Relaxed structures from a DFT study of these cases:
- the reaction Fe(hfac)2* + Hhfac(g) → Fe(hfac)3* + H* (on O) at a top Fe atom (originally bonded to 5 O) on bare α-Fe2O3(01-12)
- the reaction Fe(hfac)3* + 3 H* (on O) → Fe vacancy holding 3 H + Fe(hfac)3(g) at a top Fe atom (originally bonded to 5 O) on bare α-Fe2O3(01-12)
- the reaction Fe* + 3 Hhfac(g) → Fe vacancy holding 3 H + Fe(hfac)3(g) at a top Fe atom (originally bonded to 5 O) on bare α-Fe2O3(01-12)
- the etch reaction 1/2 Fe2O3(s) + 3 Hhfac(g) → Fe(hfac)3(g) + 1.5 H2O(g) of bulk Fe2O3 (R-3c)
- a top Fe atom (originally bonded to 5 O) carrying 2 hfac (the surface has 2 H on its O atoms) on bare α-Fe2O3(01-12)
- a top Fe atom (originally bonded to 5 O) carrying 3 hfac (the surface has 3 H on its O atoms) on bare α-Fe2O3(01-12)

They can include metastable forms and reference structures, such as a clean host or a free molecule. Learned potentials proposed many of the starting structures, and made any amorphous part.

A slab (C15F18Fe60H6O96), relaxed in r2SCAN+rVV10 with the first 50 atoms held:
195
Lattice="11.3597 0 0 0.7456 11.8824 0 0 0 30" pbc="T T F"
O 6.756 0.322 6.004
O 8.846 2.264 6
O 2.361 2.699 6.004
O 4.451 4.641 6
O 9.326 5.075 6.004
O 11.416 7.017 6
O 4.932 7.452 6.004
O 7.021 9.393 6
O 11.896 9.828 6.004
O 2.627 11.77 6
Fe 8.543 0.451 6.428
Fe 1.007 1.45 6.427
Fe 4.148 2.827 6.428
Fe 7.972 3.827 6.427
Fe 11.113 5.204 6.428
Fe 3.577 6.203 6.427
Fe 6.718 7.58 6.428
Fe 10.542 8.58 6.427
Fe 2.323 9.957 6.428
Fe 6.147 10.956 6.427
O 10.634 0.677 7.007
O 4.448 0.952 7.003
O 6.24 3.054 7.007
O 11.413 3.328 7.003
O 1.845 5.43 7.007
O 7.018 5.705 7.003
O 8.81 7.807 7.007
O 2.623 8.081 7.003
O 4.415 10.183 7.007
O 9.588 10.458 7.003
Fe 2.974 0.043 7.816
Fe 6.285 1.32 7.816
Fe 9.939 2.419 7.816
Fe 1.891 3.697 7.816
Fe 5.544 4.796 7.816
Fe 8.855 6.073 7.816
Fe 1.149 7.172 7.816
Fe 4.461 8.45 7.816
Fe 8.114 9.549 7.816
Fe 11.426 10.826 7.816
O 8.187 1.076 8.26
O 1.725 1.498 8.261
O 3.792 3.453 8.26
O 8.69 3.874 8.261
O 10.757 5.829 8.26
O 4.295 6.251 8.261
O 6.363 8.206 8.26
O 11.26 8.627 8.261
O 1.968 10.582 8.26
O 6.865 11.004 8.261
O 5.608 1.513 9.606
O 10.472 1.959 9.61
O 1.214 3.897 9.604
O 6.082 4.33 9.609
O 8.176 6.264 9.61
O 1.677 6.718 9.606
O 3.774 8.647 9.606
O 8.645 9.076 9.603
O 10.747 11.024 9.606
O 4.252 11.465 9.613
Fe 8.849 0.632 9.987
Fe 0.995 1.805 9.989
Fe 4.464 3.007 9.981
Fe 7.969 4.179 9.99
Fe 11.415 5.396 9.984
Fe 3.556 6.575 9.982
Fe 7.015 7.758 9.986
Fe 10.526 8.954 9.982
Fe 2.635 10.149 9.987
Fe 6.141 11.317 9.986
O 3.713 4.81 10.745
O 6.256 9.549 10.72
O 1.134 0.054 10.765
O 2.909 2.167 10.751
O 8.099 2.421 10.768
O 9.873 4.539 10.756
O 5.467 6.921 10.755
O 10.671 7.19 10.753
O 1.079 9.315 10.763
O 8.045 11.667 10.754
Fe 3.087 0.399 11.517
Fe 6.539 1.568 11.54
Fe 10.02 2.786 11.527
Fe 2.16 3.973 11.488
Fe 5.643 5.159 11.498
Fe 9.097 6.361 11.517
Fe 1.206 7.566 11.526
Fe 4.721 8.725 11.528
Fe 8.18 9.883 11.499
Fe 11.697 11.089 11.551
O 4.954 0.257 11.909
O 9.8 0.715 11.892
O 0.544 2.655 11.889
O 5.401 3.079 11.896
O 7.512 5.006 11.9
O 1.012 5.471 11.875
O 3.094 7.399 11.889
O 7.957 7.836 11.908
O 10.065 9.789 11.881
O 3.569 10.22 11.906
O 2.345 0.722 13.235
O 2.814 3.533 13.233
O 4.909 5.447 13.23
O 9.794 5.875 13.217
O 7.407 10.118 13.183
O 7.198 1.144 13.275
O 9.287 3.05 13.297
O 11.83 7.887 13.258
O 5.353 8.267 13.263
O 0.956 10.654 13.309
Fe 9.091 0.948 13.649
Fe 11.68 5.685 13.629
Fe 3.685 6.899 13.636
Fe 1.163 2.202 13.651
Fe 4.702 3.312 13.666
Fe 8.061 4.547 13.692
Fe 10.488 9.431 13.709
Fe 2.838 10.456 13.688
Fe 6.323 11.519 13.675
Fe 7.349 8.197 13.77
O 10.974 1.4 14.484
O 4.807 1.546 14.537
O 6.584 3.644 14.513
O 0.435 3.985 14.475
O 2.16 6.049 14.478
O 7.349 6.345 14.494
O 9.184 8.353 14.477
O 2.898 8.707 14.509
O 4.736 10.785 14.511
O 10.049 11.155 14.483
Fe 9.422 6.546 15.039
Fe 1.244 7.805 15.017
Fe 3.089 0.748 15.093
Fe 6.681 1.803 15.109
Fe 10.167 3.2 15.101
Fe 2.47 4.167 15.109
Fe 5.649 5.549 15.086
Fe 4.864 8.882 15.053
Fe 11.944 11.49 15.146
H 8.229 11.349 15.265
O 9.145 4.713 15.441
O 2.414 11.423 15.448
O 7.326 11.692 15.423
O 2.19 2.326 15.463
O 4.27 4.287 15.464
O 11.198 6.68 15.546
O 4.666 7.057 15.474
O 8.579 1.802 15.573
O 6.663 8.955 15.642
O 11.698 9.443 15.687
H 6.972 9.87 15.782
H 10.947 9.225 16.253
O 10.613 0.173 17.209
O 10.571 2.843 17.213
F 1.619 4.648 17.283
F 4.215 0.684 17.4
Fe 8.877 1.526 17.364
O 6.708 1.625 17.439
F 8.322 6.966 17.444
F 6.514 5.753 17.497
O 8.002 3.636 17.695
O 8.836 11.434 17.823
F 4.164 2.805 17.888
F 2.289 9.974 17.944
C 10.823 3.866 17.963
C 8.57 4.67 18.03
C 7.706 5.944 18.08
F 1.721 0.248 18.158
C 11.639 11.249 18.163
C 4.552 1.613 18.332
C 0.937 4.055 18.319
C 9.933 4.803 18.398
C 6.072 1.601 18.515
C 1.765 11.068 18.52
F 1.52 2.896 18.577
C 9.363 10.626 18.609
F 7.327 9.401 18.667
H 10.277 5.686 18.917
C 10.731 10.517 18.898
F 7.487 6.319 19.342
F 3.885 1.33 19.45
O 8.928 1.656 19.352
F 1.103 4.864 19.368
C 8.393 9.722 19.39
H 11.076 9.852 19.675
C 6.579 1.604 19.818
F 8.99 8.594 19.807
F 1.901 10.914 19.851
C 7.934 1.646 20.13
F 7.972 10.383 20.488
H 5.875 1.573 20.634
C 8.351 1.685 21.607
F 9.054 2.802 21.844
F 9.136 0.635 21.886
F 7.313 1.662 22.449

A slab (C15F18Fe60H6O96), relaxed in r2SCAN+rVV10 with the first 50 atoms held:
195
Lattice="11.3597 0 0 0.7456 11.8824 0 0 0 30" pbc="T T F"
O 6.756 0.322 6.004
O 8.846 2.264 6
O 2.361 2.699 6.004
O 4.451 4.641 6
O 9.326 5.075 6.004
O 11.416 7.017 6
O 4.932 7.452 6.004
O 7.021 9.393 6
O 11.896 9.828 6.004
O 2.627 11.77 6
Fe 8.543 0.451 6.428
Fe 1.007 1.45 6.427
Fe 4.148 2.827 6.428
Fe 7.972 3.827 6.427
Fe 11.113 5.204 6.428
Fe 3.577 6.203 6.427
Fe 6.718 7.58 6.428
Fe 10.542 8.58 6.427
Fe 2.323 9.957 6.428
Fe 6.147 10.956 6.427
O 10.634 0.677 7.007
O 4.448 0.952 7.003
O 6.24 3.054 7.007
O 11.413 3.328 7.003
O 1.845 5.43 7.007
O 7.018 5.705 7.003
O 8.81 7.807 7.007
O 2.623 8.081 7.003
O 4.415 10.183 7.007
O 9.588 10.458 7.003
Fe 2.974 0.043 7.816
Fe 6.285 1.32 7.816
Fe 9.939 2.419 7.816
Fe 1.891 3.697 7.816
Fe 5.544 4.796 7.816
Fe 8.855 6.073 7.816
Fe 1.149 7.172 7.816
Fe 4.461 8.45 7.816
Fe 8.114 9.549 7.816
Fe 11.426 10.826 7.816
O 8.187 1.076 8.26
O 1.725 1.498 8.261
O 3.792 3.453 8.26
O 8.69 3.874 8.261
O 10.757 5.829 8.26
O 4.295 6.251 8.261
O 6.363 8.206 8.26
O 11.26 8.627 8.261
O 1.968 10.582 8.26
O 6.865 11.004 8.261
O 5.609 1.517 9.61
O 10.468 1.959 9.607
O 1.217 3.897 9.608
O 6.077 4.332 9.614
O 8.175 6.258 9.611
O 1.677 6.713 9.604
O 3.777 8.649 9.604
O 8.649 9.076 9.606
O 10.744 11.023 9.604
O 4.258 11.472 9.611
Fe 8.85 0.632 9.987
Fe 0.987 1.802 9.983
Fe 4.461 3.011 9.982
Fe 7.964 4.183 9.986
Fe 11.414 5.395 9.985
Fe 3.553 6.575 9.981
Fe 7.021 7.757 9.984
Fe 10.531 8.949 9.987
Fe 2.632 10.153 9.986
Fe 6.144 11.311 9.988
O 6.265 9.547 10.72
O 1.141 0.055 10.755
O 2.908 2.175 10.759
O 8.095 2.427 10.771
O 9.87 4.535 10.76
O 3.71 4.813 10.758
O 5.469 6.919 10.754
O 10.667 7.182 10.753
O 1.082 9.309 10.75
O 8.048 11.667 10.754
Fe 3.086 0.409 11.516
Fe 6.532 1.571 11.529
Fe 9.996 2.783 11.537
Fe 2.157 3.978 11.491
Fe 5.642 5.161 11.51
Fe 9.1 6.346 11.522
Fe 1.201 7.566 11.529
Fe 4.731 8.72 11.513
Fe 8.21 9.884 11.499
Fe 11.684 11.085 11.541
O 4.957 0.254 11.915
O 9.801 0.725 11.89
O 0.53 2.645 11.868
O 5.394 3.082 11.903
O 7.51 5.002 11.915
O 1.013 5.472 11.881
O 3.094 7.407 11.877
O 7.959 7.823 11.895
O 10.081 9.786 11.901
O 3.583 10.22 11.888
O 4.888 5.458 13.237
O 9.784 5.852 13.229
O 11.818 7.891 13.246
O 7.422 10.097 13.188
O 1.029 10.715 13.239
O 2.364 0.743 13.255
O 7.202 1.137 13.259
O 9.299 3.036 13.329
O 2.779 3.492 13.278
O 5.354 8.267 13.261
Fe 1.118 2.197 13.604
Fe 11.677 5.723 13.644
Fe 3.663 6.936 13.631
Fe 9.122 0.948 13.67
Fe 4.691 3.313 13.673
Fe 8.076 4.531 13.706
Fe 7.356 8.17 13.739
Fe 2.862 10.44 13.653
Fe 6.358 11.494 13.66
Fe 10.459 9.413 13.79
O 0.465 3.973 14.439
O 2.177 6.083 14.446
O 10.057 11.166 14.441
O 10.999 1.386 14.529
O 4.769 1.594 14.546
O 6.578 3.649 14.51
O 7.337 6.336 14.522
O 9.156 8.297 14.458
O 2.923 8.701 14.492
O 4.729 10.77 14.48
Fe 6.71 1.8 15.041
Fe 1.168 7.949 15.041
Fe 4.878 8.878 15.048
Fe 3.156 0.647 15.068
Fe 2.459 4.287 15.061
Fe 5.632 5.548 15.075
Fe 9.425 6.512 15.063
Fe 11.975 11.352 15.095
Fe 10.196 3.196 15.168
O 7.154 11.791 15.44
O 4.251 4.297 15.467
O 9.132 4.687 15.465
O 11.222 6.64 15.503
O 4.691 7.063 15.52
O 11.689 9.505 15.528
O 2.434 11.443 15.505
O 8.556 1.765 15.618
O 2.205 2.32 15.64
O 6.694 8.973 15.623
H 7.886 11.173 15.581
H 1.49 2.174 16.278
H 6.914 8.319 16.295
O 11.138 3.265 17.057
F 1.92 5.033 17.204
O 10.591 0.438 17.282
Fe 8.704 1.191 17.369
F 4.169 0.262 17.489
F 8.964 8.009 17.473
O 9.006 11.005 17.469
O 6.674 1.353 17.648
F 6.986 5.729 17.577
O 8.453 3.177 17.861
C 11.118 4.234 17.868
C 9.69 10.185 18.12
C 11.732 11.441 18.123
F 1.575 0.886 18.207
F 4.127 2.323 18.168
C 8.739 4.304 18.292
C 1.143 4.738 18.293
C 10.015 4.855 18.437
F 2.586 10.617 18.427
C 4.522 1.095 18.501
C 8.966 8.883 18.506
C 11.01 10.352 18.556
C 6.041 1.052 18.687
C 7.506 5.14 18.688
C 1.779 11.65 18.693
F 7.697 9.12 18.833
F 1.786 3.788 18.974
F 1.11 5.844 19.035
H 10.142 5.768 18.997
F 6.553 4.374 19.215
H 11.467 9.63 19.215
O 8.864 1.034 19.405
F 9.563 8.274 19.539
F 3.863 0.709 19.596
F 7.79 6.118 19.554
C 6.561 0.724 19.939
F 1.706 11.774 20.029
C 7.929 0.764 20.2
H 5.883 0.478 20.739
C 8.419 0.395 21.61
F 9.742 11.061 21.564
F 9.331 1.268 22.04
F 7.43 0.343 22.51

A slab (C15F18Fe60H6O96), relaxed in r2SCAN+rVV10 with the first 50 atoms held:
195
Lattice="11.3597 0 0 0.7456 11.8824 0 0 0 30" pbc="T T F"
O 6.756 0.322 6.004
O 8.846 2.264 6
O 2.361 2.699 6.004
O 4.451 4.641 6
O 9.326 5.075 6.004
O 11.416 7.017 6
O 4.932 7.452 6.004
O 7.021 9.393 6
O 11.896 9.828 6.004
O 2.627 11.77 6
Fe 8.543 0.451 6.428
Fe 1.007 1.45 6.427
Fe 4.148 2.827 6.428
Fe 7.972 3.827 6.427
Fe 11.113 5.204 6.428
Fe 3.577 6.203 6.427
Fe 6.718 7.58 6.428
Fe 10.542 8.58 6.427
Fe 2.323 9.957 6.428
Fe 6.147 10.956 6.427
O 10.634 0.677 7.007
O 4.448 0.952 7.003
O 6.24 3.054 7.007
O 11.413 3.328 7.003
O 1.845 5.43 7.007
O 7.018 5.705 7.003
O 8.81 7.807 7.007
O 2.623 8.081 7.003
O 4.415 10.183 7.007
O 9.588 10.458 7.003
Fe 2.974 0.043 7.816
Fe 6.285 1.32 7.816
Fe 9.939 2.419 7.816
Fe 1.891 3.697 7.816
Fe 5.544 4.796 7.816
Fe 8.855 6.073 7.816
Fe 1.149 7.172 7.816
Fe 4.461 8.45 7.816
Fe 8.114 9.549 7.816
Fe 11.426 10.826 7.816
O 8.187 1.076 8.26
O 1.725 1.498 8.261
O 3.792 3.453 8.26
O 8.69 3.874 8.261
O 10.757 5.829 8.26
O 4.295 6.251 8.261
O 6.363 8.206 8.26
O 11.26 8.627 8.261
O 1.968 10.582 8.26
O 6.865 11.004 8.261
O 5.608 1.514 9.607
O 10.472 1.96 9.611
O 1.214 3.898 9.605
O 6.082 4.33 9.61
O 8.176 6.264 9.611
O 1.678 6.718 9.607
O 3.774 8.646 9.607
O 8.645 9.076 9.603
O 10.747 11.024 9.606
O 4.252 11.466 9.613
Fe 8.849 0.631 9.986
Fe 0.995 1.805 9.988
Fe 4.463 3.006 9.981
Fe 7.968 4.178 9.989
Fe 11.414 5.396 9.984
Fe 3.556 6.575 9.982
Fe 7.015 7.758 9.986
Fe 10.526 8.954 9.981
Fe 2.634 10.148 9.986
Fe 6.141 11.316 9.986
O 3.713 4.811 10.746
O 6.255 9.548 10.719
O 1.134 0.054 10.765
O 2.909 2.166 10.751
O 8.099 2.422 10.768
O 9.873 4.539 10.756
O 5.467 6.92 10.755
O 10.671 7.191 10.753
O 1.079 9.314 10.763
O 8.046 11.667 10.754
Fe 3.087 0.398 11.516
Fe 6.538 1.568 11.538
Fe 10.02 2.785 11.526
Fe 2.16 3.972 11.488
Fe 5.642 5.157 11.499
Fe 9.098 6.36 11.516
Fe 1.206 7.565 11.526
Fe 4.721 8.725 11.528
Fe 8.18 9.882 11.499
Fe 11.697 11.089 11.549
O 4.955 0.257 11.91
O 9.801 0.716 11.891
O 0.544 2.655 11.889
O 5.401 3.079 11.898
O 7.513 5.005 11.901
O 1.012 5.471 11.875
O 3.094 7.399 11.89
O 7.958 7.835 11.908
O 10.065 9.79 11.881
O 3.569 10.22 11.907
O 2.344 0.721 13.235
O 2.814 3.531 13.234
O 4.907 5.448 13.232
O 9.795 5.875 13.217
O 7.407 10.118 13.183
O 7.197 1.144 13.273
O 9.288 3.052 13.297
O 11.831 7.887 13.258
O 5.353 8.268 13.264
O 0.955 10.653 13.308
Fe 9.092 0.948 13.648
Fe 11.681 5.685 13.629
Fe 3.684 6.899 13.636
Fe 1.164 2.2 13.65
Fe 4.701 3.311 13.669
Fe 8.061 4.546 13.692
Fe 10.488 9.432 13.709
Fe 2.837 10.456 13.687
Fe 6.323 11.518 13.674
Fe 7.35 8.196 13.769
O 10.973 1.399 14.482
O 4.806 1.545 14.539
O 6.584 3.645 14.512
O 0.436 3.986 14.474
O 2.16 6.05 14.478
O 7.35 6.345 14.494
O 9.185 8.353 14.477
O 2.899 8.707 14.51
O 4.736 10.783 14.511
O 10.05 11.154 14.482
Fe 9.422 6.546 15.039
Fe 1.245 7.806 15.017
Fe 3.088 0.747 15.094
Fe 6.682 1.801 15.107
Fe 10.169 3.201 15.1
Fe 2.471 4.166 15.11
Fe 5.649 5.55 15.086
Fe 4.865 8.883 15.054
Fe 11.944 11.489 15.146
H 8.231 11.347 15.259
O 9.145 4.713 15.438
O 2.413 11.422 15.448
O 7.329 11.69 15.419
O 2.19 2.325 15.464
O 4.271 4.289 15.465
O 11.198 6.68 15.545
O 4.666 7.058 15.474
O 8.58 1.802 15.569
O 6.664 8.956 15.643
O 11.701 9.444 15.691
H 6.974 9.871 15.782
H 10.949 9.226 16.256
O 10.61 0.184 17.203
O 10.575 2.851 17.216
F 1.616 4.658 17.277
F 4.236 0.591 17.401
Fe 8.875 1.528 17.359
O 6.711 1.622 17.429
F 8.309 6.965 17.444
F 6.507 5.744 17.498
O 8.005 3.634 17.693
F 4.146 2.723 17.819
O 8.84 11.427 17.816
C 10.823 3.876 17.964
C 8.567 4.67 18.031
F 2.304 10.01 17.965
F 1.713 0.29 18.14
C 7.698 5.942 18.08
C 11.643 11.269 18.164
C 4.551 1.555 18.307
C 0.937 4.074 18.319
C 9.929 4.81 18.4
C 6.069 1.574 18.502
C 1.77 11.108 18.522
F 1.524 2.921 18.59
C 9.373 10.63 18.61
F 7.328 9.419 18.692
H 10.269 5.694 18.918
C 10.741 10.535 18.903
F 7.477 6.316 19.342
F 3.882 1.296 19.429
O 8.919 1.652 19.351
F 1.099 4.895 19.359
C 8.41 9.722 19.396
H 11.09 9.879 19.686
C 6.57 1.568 19.807
F 9.008 8.585 19.787
F 1.91 10.979 19.856
C 7.923 1.624 20.125
F 8.018 10.371 20.513
H 5.863 1.518 20.618
C 8.331 1.659 21.606
F 9.164 0.645 21.874
F 8.977 2.805 21.866
F 7.29 1.572 22.44

A slab (C15F18Fe60H6O96), relaxed in r2SCAN+rVV10 with the first 50 atoms held:
195
Lattice="11.3597 0 0 0.7456 11.8824 0 0 0 30" pbc="T T F"
O 6.756 0.322 6.004
O 8.846 2.264 6
O 2.361 2.699 6.004
O 4.451 4.641 6
O 9.326 5.075 6.004
O 11.416 7.017 6
O 4.932 7.452 6.004
O 7.021 9.393 6
O 11.896 9.828 6.004
O 2.627 11.77 6
Fe 8.543 0.451 6.428
Fe 1.007 1.45 6.427
Fe 4.148 2.827 6.428
Fe 7.972 3.827 6.427
Fe 11.113 5.204 6.428
Fe 3.577 6.203 6.427
Fe 6.718 7.58 6.428
Fe 10.542 8.58 6.427
Fe 2.323 9.957 6.428
Fe 6.147 10.956 6.427
O 10.634 0.677 7.007
O 4.448 0.952 7.003
O 6.24 3.054 7.007
O 11.413 3.328 7.003
O 1.845 5.43 7.007
O 7.018 5.705 7.003
O 8.81 7.807 7.007
O 2.623 8.081 7.003
O 4.415 10.183 7.007
O 9.588 10.458 7.003
Fe 2.974 0.043 7.816
Fe 6.285 1.32 7.816
Fe 9.939 2.419 7.816
Fe 1.891 3.697 7.816
Fe 5.544 4.796 7.816
Fe 8.855 6.073 7.816
Fe 1.149 7.172 7.816
Fe 4.461 8.45 7.816
Fe 8.114 9.549 7.816
Fe 11.426 10.826 7.816
O 8.187 1.076 8.26
O 1.725 1.498 8.261
O 3.792 3.453 8.26
O 8.69 3.874 8.261
O 10.757 5.829 8.26
O 4.295 6.251 8.261
O 6.363 8.206 8.26
O 11.26 8.627 8.261
O 1.968 10.582 8.26
O 6.865 11.004 8.261
O 5.607 1.517 9.608
O 10.471 1.962 9.612
O 1.212 3.897 9.604
O 6.081 4.328 9.612
O 8.177 6.263 9.611
O 1.677 6.717 9.606
O 3.776 8.643 9.605
O 8.646 9.076 9.603
O 10.748 11.026 9.606
O 4.253 11.464 9.611
Fe 8.846 0.635 9.987
Fe 0.995 1.809 9.988
Fe 4.456 3.009 9.983
Fe 7.969 4.18 9.989
Fe 11.417 5.395 9.983
Fe 3.555 6.571 9.983
Fe 7.016 7.756 9.986
Fe 10.527 8.954 9.981
Fe 2.638 10.145 9.984
Fe 6.141 11.314 9.986
O 3.709 4.809 10.748
O 6.257 9.545 10.719
O 1.137 0.054 10.761
O 2.907 2.166 10.753
O 8.101 2.425 10.769
O 9.873 4.542 10.759
O 5.468 6.913 10.756
O 10.669 7.193 10.754
O 1.08 9.313 10.76
O 8.046 11.669 10.751
Fe 3.083 0.399 11.513
Fe 6.528 1.58 11.531
Fe 10.023 2.79 11.528
Fe 2.156 3.973 11.503
Fe 5.64 5.147 11.501
Fe 9.101 6.359 11.519
Fe 1.205 7.565 11.529
Fe 4.726 8.715 11.528
Fe 8.183 9.885 11.495
Fe 11.7 11.091 11.538
O 4.953 0.256 11.905
O 9.807 0.717 11.89
O 0.544 2.656 11.892
O 5.389 3.082 11.912
O 7.512 5.008 11.904
O 1.005 5.476 11.871
O 3.095 7.395 11.888
O 7.96 7.835 11.905
O 10.067 9.793 11.88
O 3.574 10.212 11.899
O 2.343 0.711 13.236
O 4.899 5.44 13.233
O 9.795 5.872 13.225
O 7.412 10.12 13.181
O 7.207 1.146 13.255
O 9.285 3.054 13.304
O 2.783 3.539 13.254
O 11.836 7.896 13.259
O 5.363 8.261 13.259
O 0.97 10.657 13.297
Fe 9.107 0.956 13.642
Fe 11.691 5.674 13.635
Fe 3.674 6.886 13.636
Fe 1.184 2.225 13.662
Fe 4.631 3.322 13.681
Fe 8.059 4.55 13.693
Fe 10.495 9.426 13.704
Fe 2.86 10.446 13.678
Fe 6.319 11.516 13.663
Fe 7.355 8.198 13.763
O 10.977 1.417 14.495
O 4.808 1.54 14.53
O 6.584 3.649 14.514
O 0.41 3.982 14.473
O 2.155 6.042 14.465
O 7.348 6.349 14.501
O 9.189 8.35 14.463
O 2.916 8.7 14.501
O 4.741 10.773 14.501
O 10.065 11.16 14.483
Fe 6.683 1.811 15.05
Fe 9.414 6.544 15.037
Fe 1.26 7.809 15.019
Fe 3.095 0.73 15.086
Fe 10.153 3.217 15.117
Fe 5.647 5.532 15.069
Fe 4.878 8.866 15.05
Fe 11.97 11.483 15.093
H 8.229 11.349 15.234
Fe 2.426 4.187 15.297
O 2.205 2.303 15.444
O 7.334 11.703 15.409
O 4.274 4.273 15.478
O 9.117 4.721 15.462
O 11.198 6.683 15.538
O 4.687 7.044 15.472
O 2.421 11.407 15.469
O 8.569 1.801 15.566
O 6.674 8.962 15.645
O 11.719 9.448 15.693
H 6.978 9.88 15.771
H 10.961 9.205 16.24
O 1.512 4.489 17.08
O 10.705 0.372 17.191
F 2.386 7.071 17.18
Fe 8.891 1.303 17.294
F 4.352 0.33 17.363
O 10.148 3.095 17.366
O 6.807 1.551 17.504
F 9.247 8.251 17.557
O 9.051 11.199 17.632
C 0.869 5.31 17.755
F 7.634 3.85 17.927
F 4.158 2.4 17.991
C 9.994 4.204 17.982
F 1.696 0.869 18.109
C 10.919 5.198 18.24
C 1.636 6.581 18.19
C 11.816 11.493 18.156
C 9.7 10.393 18.333
F 2.658 10.592 18.293
C 4.639 1.213 18.351
F 8.296 5.846 18.377
C 6.158 1.289 18.547
C 8.593 4.549 18.537
F 0.836 7.578 18.603
C 8.99 9.061 18.612
C 1.908 11.652 18.624
F 7.68 9.2 18.729
H 10.548 6.047 18.795
C 11.023 10.549 18.772
F 2.47 6.283 19.192
O 8.954 1.496 19.287
F 4.012 0.805 19.456
H 11.443 9.884 19.511
F 9.46 8.453 19.71
C 6.671 1.108 19.832
F 8.52 4.288 19.857
F 1.931 11.755 19.967
C 8.026 1.258 20.106
H 5.993 0.898 20.643
C 8.519 1.102 21.553
F 10.002 11.862 21.645
F 9.288 2.132 21.902
F 7.516 1.006 22.433
